Simulation summary

[PBEsol (partly with r2SCAN force constants) + T-matrix and Boltzmann transport] MgO (magnesium oxide), chromium on the magnesium site (Cr_{Mg}), charge state 0, 4 unpaired spins, defect concentration 1e20 cm⁻³ (remark: the same calculation in r2SCAN missed its lab check; leaves out scattering by the defect's spin or reorientation; sensitive to a small gap between the defect's levels): mode-averaged phonon-defect scattering rate at ν = 2 THz = 0.97 ns⁻¹, mode-averaged phonon-defect scattering rate at ν = 3 THz = 5.2 ns⁻¹, mode-averaged phonon-defect scattering rate at ν = 4 THz = 19 ns⁻¹, mode-averaged phonon-defect scattering rate at ν = 6 THz = 150 ns⁻¹, mode-averaged phonon-defect scattering rate at ν = 8 THz = 64 ns⁻¹, mode-averaged phonon-defect scattering rate at ν = 12 THz = 77 ns⁻¹
[r2SCAN + T-matrix and Boltzmann transport] GaAs (gallium arsenide), chromium interstitial (Cr_{i}), q = +1, S = 5/2, without phonon–carrier scattering, n_def = 1×10²⁰ cm⁻³ (remark: this method missed its lab check on dopants that give free carriers; the defect's scattering is probably a little low; leaves out scattering by the defect's spin or reorientation): mode-averaged phonon-defect scattering rate at ν = 0.5 THz = 0.032 ns⁻¹, mode-averaged phonon-defect scattering rate at ν = 1 THz = 0.91 ns⁻¹, mode-averaged phonon-defect scattering rate at ν = 1.5 THz = 18 ns⁻¹, mode-averaged phonon-defect scattering rate at ν = 2 THz = 79 ns⁻¹, mode-averaged phonon-defect scattering rate at ν = 3 THz = 35 ns⁻¹, mode-averaged phonon-defect scattering rate at ν = 4 THz = 110 ns⁻¹
[PBEsol (partly with r2SCAN force constants) + T-matrix and Boltzmann transport] GaN (gallium nitride), nickel on the gallium site (Ni_{Ga}), q = -1, S = 2/2, without phonon–carrier scattering, n_def = 1×10²⁰ cm⁻³ (remark: the same calculation in r2SCAN missed its lab check on dopants that give free carriers; the defect's scattering is probably a little low; leaves out scattering by the defect's spin or reorientation; from a small supercell, whose images affect the defect strongly; sensitive to a small gap between the defect's levels): mode-averaged phonon-defect scattering rate at ν = 1 THz = 0.32 ns⁻¹, mode-averaged phonon-defect scattering rate at ν = 1.5 THz = 1.8 ns⁻¹, mode-averaged phonon-defect scattering rate at ν = 2 THz = 7.5 ns⁻¹, mode-averaged phonon-defect scattering rate at ν = 3 THz = 68 ns⁻¹, mode-averaged phonon-defect scattering rate at ν = 4 THz = 62 ns⁻¹, mode-averaged phonon-defect scattering rate at ν = 6 THz = 39 ns⁻¹
[r2SCAN + T-matrix and Boltzmann transport] Ge (germanium), substitutional sulfur (S_{Ge}), [defect] = 1×10²⁰ cm⁻³, q = +2, ignoring scattering from mobile carriers (remark: this method missed its lab check on dopants that give free carriers): mode-averaged phonon-defect scattering rate at ν = 0.5 THz = 0.026 ns⁻¹, mode-averaged phonon-defect scattering rate at ν = 1 THz = 0.42 ns⁻¹, mode-averaged phonon-defect scattering rate at ν = 1.5 THz = 2.4 ns⁻¹, mode-averaged phonon-defect scattering rate at ν = 2 THz = 17 ns⁻¹, mode-averaged phonon-defect scattering rate at ν = 3 THz = 36 ns⁻¹, mode-averaged phonon-defect scattering rate at ν = 4 THz = 20 ns⁻¹
[r2SCAN + T-matrix and Boltzmann transport] alpha-Ga2O3 [R-3c], interstitial Zn, charge +2, no free-carrier scattering, 1e20 defects/cm³ (remark: this method missed its lab check on dopants that give free carriers; the defect's scattering is probably a little low): mode-averaged phonon-defect scattering rate at ν = 1.5 THz = 4.6 ns⁻¹, mode-averaged phonon-defect scattering rate at ν = 2 THz = 16 ns⁻¹, mode-averaged phonon-defect scattering rate at ν = 3 THz = 180 ns⁻¹, mode-averaged phonon-defect scattering rate at ν = 4 THz = 140 ns⁻¹, mode-averaged phonon-defect scattering rate at ν = 6 THz = 120 ns⁻¹, mode-averaged phonon-defect scattering rate at ν = 8 THz = 180 ns⁻¹
[HSE06 (partly with r2SCAN force constants) + T-matrix and Boltzmann transport] alpha-alumina [No. 167], iron interstitial (Fe_{i}), q = +1, S = 3/2, without phonon–carrier scattering, n_def = 1×10²⁰ cm⁻³ (remark: the same calculation in r2SCAN missed its lab check on dopants that give free carriers; the defect's scattering is probably a little low; leaves out scattering by the defect's spin or reorientation): mode-averaged phonon-defect scattering rate at ν = 2 THz = 2.7 ns⁻¹, mode-averaged phonon-defect scattering rate at ν = 3 THz = 18 ns⁻¹, mode-averaged phonon-defect scattering rate at ν = 4 THz = 120 ns⁻¹, mode-averaged phonon-defect scattering rate at ν = 6 THz = 200 ns⁻¹, mode-averaged phonon-defect scattering rate at ν = 8 THz = 150 ns⁻¹, mode-averaged phonon-defect scattering rate at ν = 12 THz = 160 ns⁻¹
[r2SCAN + T-matrix and Boltzmann transport] rutile tin dioxide [No. 136], selenium on the oxygen site (Se_{O}), neutral, Se relaxed off-center, defect concentration 1 × 10²⁰ cm⁻³ (remark: this method missed its lab check): mode-averaged phonon-defect scattering rate at ν = 1.5 THz = 1.8 ns⁻¹, mode-averaged phonon-defect scattering rate at ν = 2 THz = 10 ns⁻¹, mode-averaged phonon-defect scattering rate at ν = 3 THz = 85 ns⁻¹, mode-averaged phonon-defect scattering rate at ν = 4 THz = 70 ns⁻¹, mode-averaged phonon-defect scattering rate at ν = 6 THz = 73 ns⁻¹, mode-averaged phonon-defect scattering rate at ν = 8 THz = 120 ns⁻¹
[PBEsol (partly with r2SCAN force constants) + T-matrix and Boltzmann transport] 3C-SiC [F-43m], interstitial Cr, charge +1, 5 unpaired electrons, no free-carrier scattering, 1e20 defects/cm³ (remark: the same calculation in r2SCAN missed its lab check on dopants that give free carriers; the defect's scattering is probably a little low; leaves out scattering by the defect's spin or reorientation): mode-averaged phonon-defect scattering rate at ν = 2 THz = 0.43 ns⁻¹, mode-averaged phonon-defect scattering rate at ν = 3 THz = 2.8 ns⁻¹, mode-averaged phonon-defect scattering rate at ν = 4 THz = 12 ns⁻¹, mode-averaged phonon-defect scattering rate at ν = 6 THz = 160 ns⁻¹, mode-averaged phonon-defect scattering rate at ν = 8 THz = 160 ns⁻¹, mode-averaged phonon-defect scattering rate at ν = 12 THz = 120 ns⁻¹
[HSE06 (partly with r2SCAN force constants) + T-matrix and Boltzmann transport] ZnInGaO4 (indium gallium zinc oxide) [No. 160], iron interstitial (Fe_{i}), ordered approximant, q = +3 defect with 5 unpaired e⁻, 1E20 defects/cc, free-carrier scattering not included (remark: the same calculation in r2SCAN missed its lab check on dopants that give free carriers; the defect's scattering is probably a little low; leaves out scattering by the defect's spin or reorientation; the real, disordered material conducts heat much less well): mode-averaged phonon-defect scattering rate at ν = 1.5 THz = 16 ns⁻¹
[r2SCAN + T-matrix and Boltzmann transport] InN (indium nitride), vanadium on the indium site, [defect] = 1×10²⁰ cm⁻³, q = +2, ignoring scattering from mobile carriers (remark: this method missed its lab check on dopants that give free carriers; the defect's scattering is probably a little low; the change in the bonds probably reaches beyond the atoms calculated): mode-averaged phonon-defect scattering rate at ν = 0.5 THz = 0.015 ns⁻¹, mode-averaged phonon-defect scattering rate at ν = 1 THz = 0.26 ns⁻¹, mode-averaged phonon-defect scattering rate at ν = 1.5 THz = 1.6 ns⁻¹, mode-averaged phonon-defect scattering rate at ν = 2 THz = 6.4 ns⁻¹, mode-averaged phonon-defect scattering rate at ν = 3 THz = 47 ns⁻¹, mode-averaged phonon-defect scattering rate at ν = 4 THz = 77 ns⁻¹
[r2SCAN + T-matrix and Boltzmann transport] ZnO (zinc oxide), chromium on the zinc site (Cr_{Zn}), q = +2, S = 2/2, without phonon–carrier scattering, n_def = 1×10²⁰ cm⁻³ (remark: this method missed its lab check on dopants that give free carriers; the defect's scattering is probably a little low; leaves out scattering by the defect's spin or reorientation): mode-averaged phonon-defect scattering rate at ν = 1.5 THz = 1.3 ns⁻¹, mode-averaged phonon-defect scattering rate at ν = 2 THz = 4.5 ns⁻¹, mode-averaged phonon-defect scattering rate at ν = 3 THz = 47 ns⁻¹, mode-averaged phonon-defect scattering rate at ν = 4 THz = 57 ns⁻¹
[HSE06 (partly with r2SCAN force constants) + T-matrix and Boltzmann transport] BN [F-43m], H on N's site, neutral, H relaxed off the site, 1e20 defects/cm³ (remark: the same calculation in r2SCAN missed its lab check; from a small supercell, whose images affect the defect strongly; rough, as a distortion around the defect is nearly unstable): mode-averaged phonon-defect scattering rate at ν = 3 THz = 0.86 ns⁻¹, mode-averaged phonon-defect scattering rate at ν = 4 THz = 3.1 ns⁻¹, mode-averaged phonon-defect scattering rate at ν = 6 THz = 23 ns⁻¹, mode-averaged phonon-defect scattering rate at ν = 8 THz = 140 ns⁻¹, mode-averaged phonon-defect scattering rate at ν = 12 THz = 290 ns⁻¹, mode-averaged phonon-defect scattering rate at ν = 16 THz = 160 ns⁻¹